DFT results

Task: estimate the PBEsol+D3(BJ) result for trigonal Al3GaAsSb3 (P3m1) (uniaxially strained by -1.2% along [0001]) (remark: without LO-TO splitting).
Answer: top zone-centre optical mode 365 cm-1

Q: What does DFT-PBEsol give for monoclinic MoInO4F (C2/m) (uniaxially strained by +3% along [001], zero transverse strain) (remark: without LO-TO splitting)?
A: The top zone-centre optical mode is 973 cm-1.

Q: What does DFT (r2SCAN) give for cubic InCu3 (Pm-3m) (remark: without LO-TO splitting)?
A: The top zone-centre optical mode is 209 cm-1.

Q: What does DFT-PBEsol give for tetragonal Ga4Ni3CoGe4 (I-42m) (uniaxially strained by -2.4% along [110]) (remark: without LO-TO splitting)?
A: The top zone-centre optical mode is 271 cm-1.